- tetragonal Fe5MnPtRh(104) surface in P4mm, No. 99: r2SCAN surface energy 2.22 J m⁻²
- PbGeO4 in Pbcn, (100) surface: r2SCAN (remark: may be polar) surface energy 1.39 J m⁻²
- tetragonal PZr3(130) surface in I-4, No. 82: r2SCAN surface energy 1.86 J m⁻²
- L10 CoNi(101) surface: r2SCAN surface energy 2.28 J m⁻²
- orthorhombic Mg2S2SeZn(010) surface in Cmc21, No. 36: r2SCAN surface energy 0.54 J m⁻²
- Hf3Zr3Os2 in P4/mmm, (001) surface: r2SCAN surface energy 1.54 J m⁻²
- cubic In2NSc6(111) surface in Fm-3m, No. 225: r2SCAN surface energy 1.17 J m⁻²
- trigonal Cr4Mn3S8SbZn2(10-12) surface in P31m, No. 157: r2SCAN surface energy 0.60 J m⁻²
- B2 YRh in Pm-3m, (211) surface: r2SCAN surface energy 1.48 J m⁻²
- rhombohedral In3Pt10Sn3(0001) surface in R3m, No. 160: r2SCAN surface energy 0.69 J m⁻²
- trigonal AlBaCuS7Si2(11-20) surface in P31, No. 144: r2SCAN (remark: may be polar) surface energy 0.47 J m⁻²
- orthorhombic Be2Ni2RuZr(100) surface in Cmmm, No. 65, spin polarisation off: r2SCAN surface energy 2.49 J m⁻²
- trigonal B4Hf2Hg3Ti(0001) surface in P-3m1, No. 164: PBEsol surface energy 0.80 J m⁻²
- trigonal NV4(01-13) surface in P3121, No. 152: r2SCAN surface energy 2.26 J m⁻²
- rock-salt HgO in Fm-3m, (211) surface: r²SCAN+rVV10 (remark: perhaps lowered by a distortion) surface energy 0.53 J m⁻²
- tetragonal BeGa2P4Sn(114) surface in I-4, No. 82: r2SCAN surface energy 1.10 J m⁻²
- PaNi2OsBe2 in Cmmm, (131) surface, no spin: r2SCAN surface energy 2.33 J m⁻²
- tetragonal Ga2NTa4(111) surface in P4/mmm, No. 123: r2SCAN surface energy 1.91 J m⁻²
- ThTa3Ni2 in P6/mmm, (10-10) surface, no spin: r2SCAN surface energy 2.05 J m⁻²
- monoclinic CuNa3O12Ta4(001) surface in Pm, No. 6: r2SCAN surface energy 1.25 J m⁻²
- orthorhombic Be2CoHoNi2(130) surface in Cmmm, No. 65: r2SCAN surface energy 2.30 J m⁻²
- SrBeSiO4 in P4122, (116) surface: r2SCAN surface energy 1.08 J m⁻²
- hexagonal TeZr2(30-32) surface in P-62m, No. 189: r2SCAN surface energy 0.94 J m⁻²
- cubic MgNZr3(111) surface in Pm-3m, No. 221: r²SCAN+rVV10 surface energy 2.10 J m⁻²